DFT results

1. trigonal PdPt2F9 (P321): r2SCAN-L (remark: doubtful: it includes the strain energy of another functional's geometry) energy of mixing from PdF3 and PtF3 in the P321 structure -55.82 meV/atom